Computed values

Within ωB97M-V//r²SCAN+rVV10, the etch step *Ga + *AsH + HF(g) + NH3(g) → *Ga-F + *AsH-H + NH3(g) (HF splitting its H-F bond over Ga and AsH, with NH3 as the proton's relay) on GaAs(110) with one OH on each top Ga and one H on each top As (surface area of 1.35 nm² per cell) (remark: not checked against measurements; the surface is metastable, as it has a lower form) is found to have an activation energy barrier, intermediate as reference of 2.12 eV and a transition state energy with respect to the separated reactants of 0.71 eV.
Within HSE06-D3(BJ)//r²SCAN+rVV10, the reaction O-H* + Sn(NMe2)4 → O-Sn(NMe2)3* + HNMe2 (first ligand exchange) on Ge(100)-(2×1) with one OH and one H per dimer, all OH on the same side of the dimer row (A = 1.28 nm² per surface cell) (remark: r2SCAN+rVV10 missed its lab check on barriers) is found to have an activation barrier relative to the adsorbed state of 0.08 eV, an ETS relative to separated reactants of -1.11 eV, an activation energy of the reverse reaction starting from the adsorbed products of 0.39 eV and an overall barrier height, largest energy difference between any state and a later, higher one, counting desorption of 0.31 eV.
Within HSE06-D3(BJ)//r²SCAN+rVV10 with a CCSD(T) cluster correction, the etch step (*N)SiF3 + HF(g) + H2O(g) → *NH + H2O(g) + SiF4(g) (HF breaking the last Si-N back bond, with H2O as the proton's relay; once the site has reacted with 2 HF) on β-Si3N4(0001) with 6.0 F and 6.0 NH per nm² (1.50 nm² cell) (remark: r2SCAN+rVV10 missed its lab check on barriers) is found to have an activation barrier relative to the adsorbed reactants of 1.46 eV, a TS energy relative to isolated reactants of 0.58 eV and a reverse barrier height measured from the adsorbed product state of 2.07 eV.
Within RPBE//r²SCAN+rVV10, the etch step (*Ge)(*Si)Si(OH)2 + H2O(g) + H2O(g) → (*Ge)Si(OH)3 + *SiH + H2O(g) (H2O breaking the Si-Si back bond, with a second H2O as the proton's relay; once the site has reacted with 1 H2O) on (100)-oriented Si0.5Ge0.5 with a 2×1 surface whose dimer atoms each carry one H (the Si whose 2.36 Å bond is severed, initially bonded to O (1.64, 1.65 Å), Si (2.36 Å) and Ge (2.41 Å), simulation cell of 1.22 nm²) (remark: r2SCAN+rVV10 missed its lab check on barriers; a lower path may exist; one random arrangement of the alloy; other bonds change too; the relay never takes the proton) is found to have an activation barrier relative to the adsorbed reactants of 1.52 eV, a TS energy relative to isolated reactants of 1.09 eV, a reverse barrier height measured from the adsorbed product state of 2.58 eV and an overall activation barrier including desorption (largest uphill energy difference from any state to a later one) of 1.57 eV.
The reaction O-WCl4* + N2H4 → O-WCl3(NHNH2)* + HCl (co-reactant's ligand exchange; following O-H* + WCl5 → O-WCl4* + HCl; the grafted W is bonded to one O and one OH of the surface) on α-cristobalite SiO2(101) surface with a single-silanol density of 4.9 nm⁻² (A = 1.63 nm² per surface cell) was studied in HSE06-D3(BJ)//r²SCAN+rVV10 (remark: r2SCAN+rVV10 missed its lab check on barriers; the saddle may be that of another motion), where its activation barrier relative to the adsorbed state equals 1.38 eV and its ETS relative to separated reactants equals -0.42 eV.
The etch step CHF3(g) → CF2 (on 1 C and 1 Si) + F (on 1 Si) + H (on 1 C) (CHF3 breaking its C-F bond) on bare 4H-SiC(11-20) (surface area of 1.07 nm² per cell) was studied in ωB97M-V//r²SCAN+rVV10 (remark: not checked against measurements; other bonds change too), where its activation barrier relative to the adsorbed state equals 0.35 eV, its transition state energy with respect to the separated reactants equals -0.15 eV, its reverse activation barrier, Ea,rev equals 3.03 eV and its overall barrier (largest rise from any state to a later one) equals 0.35 eV.
The reaction Ga(CH3)3(g) → Ga(CH3)2* + CH3* (dissociative adsorption; Ga(CH3)2 goes to the N atom and CH3 to the Ga atom) at two top atoms that face each other across a trough (bare Ga and bare N) on clean GaN(10-10) (1.32 nm² cell) was studied in RPBE//r²SCAN+rVV10 (remark: r2SCAN+rVV10 missed its lab check on barriers), where its activation barrier relative to the adsorbed state equals 0.01 eV, its ETS relative to separated reactants equals -0.14 eV and its barrier for the reverse reaction equals 0.52 eV.
The etch step *TiF3 + HF(g) → *TiF3-F + H (on 1 O), where F is shared with Ti, Sr and Sr (HF splitting its H-F bond; once the site has reacted with 3 HF) on bare tetragonal SrTiO3(001), TiO2-ended (1.21 nm² cell) was studied in RPBE//r²SCAN+rVV10 (remark: not checked against measurements), where its activation energy barrier, intermediate as reference equals 0.49 eV and its transition state energy with respect to the separated reactants equals -0.11 eV.
Within RPBE//r²SCAN+rVV10, the etch step *Zn + *SH + HF(g) + H2O(g) → *Zn-F + H2O(g) + H2S(g) (HF turning SH into H2S, with H2O as the proton's relay) on zinc-blende ZnS(110), with one H2S for each top Zn, a third of them split into SH and H (1.22 nm² cell) (remark: not checked against measurements; a lower path may exist; the reference surface relaxed to a lower form) is found to have an activation barrier relative to the adsorbed state of 1.23 eV and a transition state energy with respect to the separated reactants of 0.72 eV.
The reaction Sn (adatom) + Si (top layer) → Sn (top layer) + Si (adatom) (an adatom's exchange into the top layer) on clean Si(001)-(2×1) under −1.5% biaxial strain (A = 2.29 nm² per surface cell) was studied in RPBE//r²SCAN+rVV10 (remark: not checked against measurements; a bare dimer is flat rather than buckled in some state; a spin crossing wasn't calculated; its electronic state is in doubt), where its forward barrier, highest climb from a minimum to a saddle point equals 1.23 eV.
The ligand transfer F* + B(CH3)3 → CH3* + BF(CH3)2, which hands CH3 to a top Al atom (originally bonded to 4 F and 2 O) on amorphous AlOF (1.39 nm² cell) was studied in HSE06-D3(BJ)//r²SCAN+rVV10 (remark: r2SCAN+rVV10 missed its lab check on barriers; one site of one small amorphous model; the starting site has a lower form), where its activation barrier relative to the adsorbed state equals 1.49 eV, its transition state energy with respect to the separated reactants equals 1.04 eV and its Ea,rev (from the adsorbed products) equals 0.10 eV.
The reaction N-AlMe2* + H → N-AlMe(CH2)* + H2 (hydrogen abstraction by a radical; following N-H* + AlMe3 → N-AlMe2* + CH4; the grafted Al is bonded to one N and one NH2 of the surface) on NH2/H-terminated AlN(10-10) (one NH2 per surface Al, one H per surface N) (in-plane supercell area of 0.93 nm²) was studied in RPBE//r²SCAN+rVV10 (remark: not checked against measurements), where its energy barrier relative to the adsorbed reactants equals 0.18 eV.
Within HSE06-D3(BJ)//r²SCAN+rVV10, the etch step (*Si)GeH2(OH) + H(g) → *Si• + GeH3(OH)(g) (H• breaking the last Ge-Si back bond, from the Ge side) on Si(111) surface with each topmost Si atom bonded to one H atom (simulation cell of 1.15 nm²) (remark: this method missed its lab check on barriers; a lower path may exist; for an etchant aimed at that atom, though a free one may go elsewhere; semilocal DFT tends to lower or remove radicals' barriers) is found to have an activation barrier relative to the adsorbed reactants of 0.16 eV, a TS energy relative to isolated reactants of 0.14 eV, a reverse barrier height measured from the adsorbed product state of 1.12 eV and an overall activation barrier including desorption (largest uphill energy difference from any state to a later one) of 0.34 eV.
The reaction O-H* + Sb(NMe2)3 → O-Sb(NMe2)2* + HNMe2 (first ligand exchange) on hydroxylated (0001) surface of α-Al2O3 with a bridging OH density of 15.3 nm⁻² (A = 1.37 nm² per surface cell) was studied in rev-vdW-DF2//r²SCAN+rVV10 (remark: r2SCAN+rVV10 missed its lab check on barriers), where its activation barrier relative to the adsorbed state equals 0.63 eV, its ETS relative to separated reactants equals -0.11 eV and its activation energy of the reverse reaction starting from the adsorbed products equals 0.39 eV.
The reaction O-H* + Ta(NMe2)5 → O-Ta(NMe2)4* + HNMe2 (first ligand exchange) on hydroxylated monoclinic HfO2(001), with 7.6 bridging OH per nm² (1.06 nm² cell) was studied in RPBE//r²SCAN+rVV10 (remark: r2SCAN+rVV10 missed its lab check on barriers; crowded by its periodic images), where its activation barrier relative to the adsorbed state equals 1.87 eV, its ETS relative to separated reactants equals 2.87 eV and its activation energy of the reverse reaction starting from the adsorbed products equals 0.26 eV.
Within rev-vdW-DF2//r²SCAN+rVV10, the ligand transfer F* + AlH(CH3)2 → H* + AlF(CH3)2, which hands H to a top Hf atom (originally bonded to 6 F) on amorphous HfF4 (1.39 nm² cell) (remark: r2SCAN+rVV10 missed its lab check on barriers; a lower path may exist; one site of one small amorphous model; the barrier may be largely the molecule's release from another site) is found to have an activation barrier relative to the adsorbed state of 1.12 eV, a transition state energy with respect to the separated reactants of -0.54 eV, an Ea,rev (from the adsorbed products) of 0.65 eV and a maximum energy climb along the path through desorption, from any state to a later one of 2.06 eV.